We ran PET-OMat-S (machine-learned potential) on intermetallic CrMn2Pt in Fm-3m and found that its Hill-averaged shear modulus GH is 28.52 GPa, its VRH Young's modulus is 80.26 GPa, its elastic stiffness c11 is 145.7 GPa, its elastic stiffness c12 is 143.5 GPa, its elastic stiffness c44 is 89.97 GPa and its polycrystalline Poisson's ratio ν (Hill average) is 0.407.

We ran PET-OMat-S (machine-learned potential) on CoAg5Al in I4mm and found that its Hill-averaged shear modulus GH is 28.02 GPa, its VRH Young's modulus is 76.67 GPa, its elastic stiffness c11 is 142.0 GPa, its elastic stiffness c12 is 63.54 GPa, its elastic stiffness c13 is 88.83 GPa and its elastic stiffness c33 is 107.2 GPa.